* (111) ZrSnO₄ surface (P2/c, monoclinic): DFT (r2SCAN) surface energy γ 1.4 J/m^2
* Pb5ZrTi4O15 (Cmm2), (170) surface: r2SCAN+rVV10 surface energy γ 1.1 J/m^2
* (111) K₂MnO₃ surface (Cmcm, orthorhombic): r2SCAN+U surface energy γ 0.6 J/m^2
* (010) Mg₂CdSe₃ surface (Cc, monoclinic): DFT (r2SCAN) surface energy γ 0.5 J/m^2
* CaHoV2O6 (Pc), (100) surface: DFT (r2SCAN) surface energy γ 1.5 J/m^2
* (210) HfZn surface (Pm3̄m, cubic): DFT (r2SCAN) surface energy γ 2.1 J/m^2
* (112̄2) ZrNiGa surface (P6̄2c, hexagonal), no spin: DFT (r2SCAN) surface energy γ 1.9 J/m^2
* (101) ZrSnTe₄ surface (P2/m, monoclinic): DFT (r2SCAN) surface energy γ 0.0 J/m^2